DFT results

When tetragonal ZrOS is calculated with Boltzmann equation in r2SCAN, the share of the lattice thermal conductivity that is tunnelling between modes at 300 K by the Boltzmann equation in r2SCAN is 1.39 %, the ratio of the best direction's lattice thermal conductivity to the worst's at 300 K by the Boltzmann equation in r2SCAN is 1.82, the lattice thermal conductivity in its worst direction at 300 K by the Boltzmann equation in r2SCAN is 10.44 W/(m K), the mean width of the phonons, as a share of their frequency, at 300 K by the Boltzmann equation in r2SCAN is 0.94 %, the mean lattice thermal conductivity at 300 K by the Boltzmann equation in r2SCAN is 16.16 W/(m K) and the mean lattice thermal conductivity in r2SCAN at 300 K in grains of 20 nm is 7.68 W/(m K).